Calculated properties

amorphous GaZnO_x (Ga/Zn = 1/1), O atom (of a hydroxyl; neighbours Zn at 1.96 Å (which has 4 O), Zn at 2.01 Å (4 O), Zn at 2.09 Å (4 O); H at 0.974 Å; 0.97 Å from the defect) at an O vacancy holding two H (charge +2; as one H on metal and a hydroxyl; the missing O was bonded to 2 Ga and 1 Zn; nearest metals Ga at 1.8 Å, Zn at 2.2 Å, Ga at 2.9 Å, Zn at 3.1 Å and Ga at 3.2 Å) by HSE06 on r2SCAN geometries (remark: such values missed their lab check; a learned potential made the glass; the sign means little, as η is near 1) => ¹⁷O C_Q -5.64 MHz, quadrupolar asymmetry parameter η$_{Q}$ 0.95
amorphous InZnO_x (In/Zn = 5/1), O atom (bonded to 4 In; 2.90 Å from the defect) at interstitial H (charge +1; as a hydroxyl; nearest metals Zn at 2.3 Å, In at 2.4 Å, In at 2.4 Å, In at 2.6 Å and In at 3.7 Å) by DFT (r2SCAN) (remark: such values missed their lab check; a learned potential made the glass) => ¹⁷O C_Q -1.33 MHz, quadrupolar asymmetry parameter η$_{Q}$ 0.79
amorphous In-Ga-Zn oxide (In:Ga:Zn = 3:1:1), O atom (bonded to 4 In; 3.00 Å from the defect) at an O vacancy (charge +2; the missing O was bonded to 4 In; nearest metals In at 2.2 Å, In at 2.4 Å, In at 2.5 Å, In at 2.8 Å and Zn at 3.3 Å) by LAK on r2SCAN geometries (remark: such values missed their lab check; a learned potential made the glass; includes a lasting rearrangement of the glass; the sign means little, as η is near 1) => ¹⁷O C_Q -2.50 MHz
amorphous GaZnO_x (Ga/Zn = 1/2), O atom (bonded to 3 Zn; 2.81 Å from the defect) at an O vacancy with one H 3.9 Å away (charge -1; as H on metal; the missing O was bonded to 1 Ga and 3 Zn; the metals nearest to the vacant site are Zn at 1.5 Å, Zn at 1.6 Å, Zn at 1.8 Å, Zn at 2.0 Å and Zn at 3.3 Å) by DFT (r2SCAN) (remark: such values missed their lab check; a learned potential made the glass; metals trap two of the electrons, and in HSE06 such forms are almost never as stable as charge +1) => ¹⁷O C_Q 4.29 MHz, quadrupolar asymmetry parameter η$_{Q}$ 0.62
amorphous InZnO_x (In/Zn = 1/1), O atom (bonded to 3 In and 1 Zn; 3.64 Å from the defect) at an O vacancy with one H 4.2 Å away (charge +1; as H on metal; the missing O was bonded to 3 In and 1 Zn; the metals nearest to the vacant site are In at 2.0 Å, In at 2.3 Å, In at 2.5 Å, Zn at 2.6 Å and Zn at 2.6 Å) by HSE06 on r2SCAN geometries (remark: such values missed their lab check; a learned potential made the glass) => ¹⁷O C_Q 2.11 MHz
amorphous InGaO_x (In/Ga = 3/1), O atom (bonded to 2 In and 1 Ga; 2.98 Å from the defect) at an O vacancy holding one H (charge +1; as H on metal; the missing O was bonded to 3 In and 1 Ga; nearest metals In at 2.1 Å, In at 2.1 Å, Ga at 2.4 Å, In at 2.6 Å and In at 3.6 Å) by HSE06 on r2SCAN geometries (remark: such values missed their lab check; a learned potential made the glass) => ¹⁷O C_Q 6.17 MHz
amorphous InGaO_x (In/Ga = 1/2), O atom (bonded to 1 In and 3 Ga at 1.89 to 2.45 Å), undefected host, quenched structure no. 7 by HSE06 on r2SCAN geometries (remark: such values missed their lab check; a learned potential made the glass) => ¹⁷O C_Q 3.40 MHz
amorphous Ga-Zn oxide (Ga:Zn = 2:1), O atom (neighbours Ga at 1.85 Å (which has 5 O), Zn at 1.89 Å (4 O), Ga at 1.97 Å (4 O); 2.52 Å from the defect) at an O vacancy holding one H (charge +1; as H on metal; the missing O was bonded to 2 Ga and 1 Zn; nearest metals Ga at 1.6 Å, Zn at 1.9 Å, Ga at 2.1 Å, Zn at 3.4 Å and Zn at 3.7 Å) by LAK on r2SCAN geometries (remark: such values missed their lab check; a learned potential made the glass) => ¹⁷O C_Q 4.49 MHz, quadrupolar asymmetry parameter η$_{Q}$ 0.63
amorphous In-Zn oxide (In:Zn = 2:1), O atom (bonded to 3 In and 1 Zn at 2.10 to 2.27 Å), defect-free, quenched sample 5 by DFT (r2SCAN) (remark: such values missed their lab check; a learned potential made the glass) => ¹⁷O C_Q 2.65 MHz, quadrupolar asymmetry parameter η$_{Q}$ 0.52
amorphous InGaO_x (In/Ga = 1/1), O atom (bonded to 3 In at 2.00 to 2.05 Å), undefected host, quenched structure no. 6 by HSE06 on r2SCAN geometries (remark: such values missed their lab check; a learned potential made the glass) => ¹⁷O C_Q 6.28 MHz
In-Ga-Zn oxide (amorphous, 3:2:1 metal atomic ratio), O atom (bonded to 1 In and 2 Ga; 2.90 Å from the defect) at an O vacancy (charge +2; the missing O was bonded to 1 In and 2 Ga; nearest metals Ga at 1.7 Å, In at 2.3 Å, Ga at 2.9 Å, Ga at 3.0 Å and In at 3.5 Å) by HSE06 on r2SCAN geometries (remark: such values missed their lab check; a learned potential made the glass) => ¹⁷O C_Q 5.29 MHz
In-Ga-Zn oxide (amorphous, 2:3:1 metal atomic ratio), O atom (bonded to 1 In, 1 Ga and 1 Zn; 3.79 Å from the defect) at an O vacancy with one H 3.4 Å away (charge -1; as H on metal; the missing O was bonded to 2 In, 1 Ga and 1 Zn; the metals nearest to the vacant site are In at 1.5 Å, In at 1.8 Å, In at 2.6 Å, In at 2.8 Å and Ga at 3.4 Å) by LAK on r2SCAN geometries (remark: such values missed their lab check; a learned potential made the glass; metals trap two of the electrons, and in HSE06 such forms are almost never as stable as charge +1) => ¹⁷O C_Q -4.40 MHz
a-Ga$_{2}$O$_{3}$, O atom (bonded to 3 Ga; 2.61 Å from the defect) at an O vacancy with one H 2.9 Å away (charge -1; as H on metal; the missing O was bonded to 3 Ga; the metals nearest to the vacant site are Ga at 1.3 Å, Ga at 1.6 Å, Ga at 2.6 Å, Ga at 3.5 Å and Ga at 3.5 Å) by HSE06 on r2SCAN geometries (remark: such values missed their lab check; a learned potential made the glass; metals trap two of the electrons) => ¹⁷O C_Q 6.59 MHz
amorphous In-Ga-Zn oxide (In:Ga:Zn = 5:1:6), O atom (bonded to 2 In and 2 Zn; to 1 In and 3 Zn without the defect; 2.60 Å from the defect) at interstitial H (charge -1; as H on metal; nearest metals Zn at 1.7 Å, Zn at 1.9 Å, In at 2.3 Å, Zn at 2.5 Å and Zn at 3.1 Å) by DFT (r2SCAN) (remark: such values missed their lab check; a learned potential made the glass; usually not the lowest form at this charge; includes a lasting rearrangement of the glass; the sign means little, as η is near 1) => ¹⁷O C_Q -2.10 MHz, quadrupolar asymmetry parameter η$_{Q}$ 0.95
In-Ga-Zn oxide (amorphous, 1:4:1 metal atomic ratio), O atom (bonded to 3 Ga; 3.91 Å from the defect) at an O vacancy (charge +2; the missing O was bonded to 1 In and 2 Ga; nearest metals In at 1.8 Å, Ga at 2.2 Å, Ga at 2.5 Å, In at 3.2 Å and Ga at 3.5 Å) by LAK on r2SCAN geometries (remark: such values missed their lab check; a learned potential made the glass; includes a lasting rearrangement of the glass) => ¹⁷O C_Q 4.55 MHz
amorphous GaZnO_x (Ga/Zn = 5/1), O atom (bonded to 2 Ga and 1 Zn at 1.84 to 2.11 Å), undefected host, quenched structure no. 4 by HSE06 on r2SCAN geometries (remark: such values missed their lab check; a learned potential made the glass) => ¹⁷O C_Q 3.92 MHz
amorphous InGaO_x (In/Ga = 1/5), O atom (bonded to 1 In and 2 Ga at 1.87 to 2.10 Å), undefected host, quenched structure no. 5 by DFT (r2SCAN) (remark: such values missed their lab check; a learned potential made the glass) => ¹⁷O C_Q 5.06 MHz, quadrupolar asymmetry parameter η$_{Q}$ 0.25
amorphous GaZnO_x (Ga/Zn = 1/5), O atom (bonded to 3 Zn; to 4 Zn without the defect; 2.67 Å from the defect) at an O vacancy holding one H (charge +1; as H on metal; the missing O was bonded to 4 Zn; nearest metals Zn at 1.9 Å, Zn at 2.0 Å, Zn at 2.0 Å, Zn at 2.4 Å and Zn at 3.1 Å) by DFT (r2SCAN) (remark: such values missed their lab check; a learned potential made the glass) => ¹⁷O C_Q 2.87 MHz, quadrupolar asymmetry parameter η$_{Q}$ 0.53
In-Ga-Zn oxide (amorphous, 1:3:2 metal atomic ratio), O atom (bonded to 2 In and 2 Zn; 3.60 Å from the defect) at interstitial H (charge +1; as a hydroxyl; nearest metals Zn at 2.4 Å, In at 2.5 Å, Zn at 2.6 Å, Ga at 2.8 Å and Zn at 3.5 Å) by HSE06 on r2SCAN geometries (remark: such values missed their lab check; a learned potential made the glass) => ¹⁷O C_Q -1.81 MHz
amorphous InZnO_x (In/Zn = 1/5), O atom (bonded to 2 In and 2 Zn; 3.93 Å from the defect) at an O vacancy with one H 2.7 Å away (charge -1; as H on metal; the missing O was bonded to 4 Zn; the metals nearest to the vacant site are Zn at 1.6 Å, Zn at 1.7 Å, Zn at 1.7 Å, Zn at 2.8 Å and Zn at 3.1 Å) by HSE06 on r2SCAN geometries (remark: such values missed their lab check; a learned potential made the glass; metals trap two of the electrons, and in HSE06 such forms are almost never as stable as charge +1) => ¹⁷O C_Q 1.36 MHz
low-density non-crystalline InGaZnO$_{4}$ (mass density 5.53 g/cm³), O atom (bonded to 1 In and 2 Zn; 3.01 Å from the defect) at two interstitial H from a split H2 (charge 0; as one H on metal and a hydroxyl; the metals nearest to either H are Zn at 1.6 Å, Ga at 2.4 Å, Zn at 2.5 Å, Ga at 2.6 Å and Zn at 2.7 Å) by LAK on r2SCAN geometries (remark: such values missed their lab check; a learned potential made the glass) => ¹⁷O C_Q 4.57 MHz